Calculated properties

Compound & Space group & Case & Theory & Remark & Result \\
\hline
RuZr₄ & I4/m & neutral vacant Ru site (Va_Ru), 25-atom host supercell & DFT-PBEsol & - & density of states N(E) averaged over approximately EF ± 0.4 eV 1.081 states/eV per atom \\
Bi₂La₆AsTe₃ & P1̄ & Ge at the Bi position (Ge_Bi), 1 of 6 replaced & rev-vdW-DF2 & - & density of states N(E) averaged over approximately EF ± 0.4 eV 0.385 states/eV per atom \\
Ba2LaNbO6 & C2/m & Sn substituting for Nb, 16.7% Sn & DFT-r2SCAN & - & a 10.54 Å; b-axis lattice constant 6.100 Å; c lattice constant 6.179 Å; average distance from the dopant site to its 6 nearest neighbors 2.076 Å; volumetric strain based on volume per atom 0.469 % \\
GeSi2C2Sn & P63mc & - & DFT-r2SCAN & doubtful & density of states N(E) averaged over approximately EF ± 0.4 eV 0.109 states/eV per atom \\
InZr₂N MAX phase & - & P at the N position (P_N), 1 of 8 replaced & DFT (LDA) & doubtful: it includes the strain energy of another functional's geometry & energy of substitution 2.54 eV \\
InYSe₃ & R3m & nanosheet, 1-layer slab & rVV10 & doubtful & electron affinity χ 4.76 eV \\
Pd5Sn & Cmmm & - & r²SCAN+SOC & - & calculated band-gap energy 0.00 eV \\
Hg2Mg2Zn2SSe5 & Cm & - & HSE12 & - & calculated band-gap energy 2.02 eV \\
CrAg₂O₂ & - & film, in (101̄0) orientation,, thickness ≈ 10 Å & DFT-PBEsol & - & calculated band-gap energy 0.00 eV \\
Sr3CaSe4 & Pm-3m & Ag substituting for Sr, 1 in 12 & DFT (LDA) & - & total magnetization of the cell 0.993 μ_B; maximum local spin moment 0.163 μ_B \\
In₂SbTe & P4/mmm & (110)-oriented surface, 12.2-Å-thick slab & r²SCAN+D4 & doubtful: it includes the strain energy of another functional's geometry & surface energy γ 0.38 J/m² \\
AsP₃ & Cm & Sb at the As position (Sb_As), 1 of 12 replaced & r²SCAN+D3(BJ) & - & calculated highest occupied to lowest unoccupied eigenvalue gap 0.000 eV \\
LiAuC2 & P-6m2 & (11-20) surface, 5.6 Å film & DFT-PBEsol & - & surface energy γ 0.29 J/m² \\
Ni3GaTe2 & - & Sn substituting for Ga in a sheet, 25% Sn & PBEsol+DMFT & - & largest long-lived d-shell local moment in the paramagnetic state 0.107 μ_B; maximum short-time (τ = 0) d-shell moment 1.003 μ_B \\
IrNb & Pmma & Au at the Nb position (Au_Nb) (site 2 of 2), 1 of 12 replaced & SevenNet-l3i5 (machine-learned potential) & - & energy of substitution 0.85 eV \\
CrRh3 & P63/mmc & - & PBEsol+DMFT & - & largest long-lived d-shell local moment in the paramagnetic state 0.777 μ_B; maximum short-time (τ = 0) d-shell moment 2.291 μ_B \\